Simulation summary

rhodium in P63/mmc, #194 by r²SCAN -> states at the Fermi level per eV per atom of its element (Rh 4d) 1.28
Ba2SnAs2 in P4/mbm, #127 by r²SCAN+rVV10 -> states at the Fermi level per eV per atom of its element (Ba 5d) 0.53, states at the Fermi level per eV per atom of its element (Sn 5s) 0.040, states at the Fermi level per eV per atom of its element (Sn 5p) 0.62, states at the Fermi level per eV per atom of its element (As 4s) 0.043, states at the Fermi level per eV per atom of its element (As 4p) 0.25
Sc3Rh2Si3 in Cmcm, #63 by r²SCAN -> states at the Fermi level per eV per atom of its element (Sc 3d) 0.53, states at the Fermi level per eV per atom of its element (Rh 4d) 0.49, states at the Fermi level per eV per atom of its element (Si 3p) 0.25
Ra3OsO6 in I4/m, #87 by r²SCAN -> states at the Fermi level per eV per atom of its element (Ra 6d) 0.060, states at the Fermi level per eV per atom of its element (Os 5d) 1.09, states at the Fermi level per eV per atom of its element (O 2p) 0.18
SrCa2Mg in P4/mmm, #123 by r²SCAN -> states at the Fermi level per eV per atom of its element (Sr 4d) 1.07, states at the Fermi level per eV per atom of its element (Ca 3d) 0.90
Sr2Rh3AuSn4 in P-4m2, #115 by r²SCAN -> states at the Fermi level per eV per atom of its element (Sr 4d) 0.47, states at the Fermi level per eV per atom of its element (Rh 4d) 0.66, states at the Fermi level per eV per atom of its element (Au 5d) 0.12, states at the Fermi level per eV per atom of its element (Sn 5s) 0.055, states at the Fermi level per eV per atom of its element (Sn 5p) 0.50
Ta2VCo9 in P4/mmm, #123 by r²SCAN -> states at the Fermi level per eV per atom of its element (Ta 5d) 0.091, states at the Fermi level per eV per atom of its element (V 3d) 0.22, states at the Fermi level per eV per atom of its element (Co 3d) 0.65
Ba2In2Bi3 in C2/m, #12 by r²SCAN+rVV10 -> states at the Fermi level per eV per atom of its element (Ba 5d) 0.11, states at the Fermi level per eV per atom of its element (In 5s) 0.11, states at the Fermi level per eV per atom of its element (In 5p) 0.10, states at the Fermi level per eV per atom of its element (Bi 6s) 0.019, states at the Fermi level per eV per atom of its element (Bi 6p) 0.17
SrIn3 in Cmcm, #63 by r²SCAN -> states at the Fermi level per eV per atom of its element (Sr 4d) 0.42, states at the Fermi level per eV per atom of its element (In 5s) 0.064, states at the Fermi level per eV per atom of its element (In 5p) 0.36
Au5Zn4Sn in P4/mmm, #123 by r²SCAN -> states at the Fermi level per eV per atom of its element (Au 5d) 0.058, states at the Fermi level per eV per atom of its element (Zn 3d) 0.005, states at the Fermi level per eV per atom of its element (Sn 5s) 0.098, states at the Fermi level per eV per atom of its element (Sn 5p) 0.36
Ba5Al5P in P-6m2, #187 by r²SCAN -> states at the Fermi level per eV per atom of its element (Ba 5d) 0.27, states at the Fermi level per eV per atom of its element (Al 3p) 0.13, states at the Fermi level per eV per atom of its element (P 3p) 0.032
SrPd2GeSi in I4mm, #107 by r²SCAN -> states at the Fermi level per eV per atom of its element (Sr 4d) 0.51, states at the Fermi level per eV per atom of its element (Pd 4d) 0.38, states at the Fermi level per eV per atom of its element (Ge 4s) 0.049, states at the Fermi level per eV per atom of its element (Ge 4p) 0.57, states at the Fermi level per eV per atom of its element (Si 3p) 0.55
AuSb4Te7 in P-3m1, #164 by r²SCAN+rVV10 -> states at the Fermi level per eV per atom of its element (Au 5d) 0.28, states at the Fermi level per eV per atom of its element (Sb 5s) 0.097, states at the Fermi level per eV per atom of its element (Sb 5p) 0.074, states at the Fermi level per eV per atom of its element (Te 5s) 0.008, states at the Fermi level per eV per atom of its element (Te 5p) 0.33
Sr2CaZn2Ge2 in R-3m, #166 by r²SCAN+rVV10 -> states at the Fermi level per eV per atom of its element (Sr 4d) 0.62, states at the Fermi level per eV per atom of its element (Ca 3d) 0.23, states at the Fermi level per eV per atom of its element (Zn 3d) 0.003, states at the Fermi level per eV per atom of its element (Ge 4s) 0.006, states at the Fermi level per eV per atom of its element (Ge 4p) 0.093
YAg3Ga in Pmmn by r²SCAN -> states at the Fermi level per eV per atom of its element (Y 4d) 0.82, states at the Fermi level per eV per atom of its element (Ag 4d) 0.051, states at the Fermi level per eV per atom of its element (Ga 4s) 0.043, states at the Fermi level per eV per atom of its element (Ga 4p) 0.49
Li4LaCu3F12 in Im-3 by r²SCAN+U -> states at the Fermi level per eV per atom of its element (La 5d) 0.077, states at the Fermi level per eV per atom of its element (La 4f) 0.016, states at the Fermi level per eV per atom of its element (Cu 3d) 4.04, states at the Fermi level per eV per atom of its element (F 2p) 0.23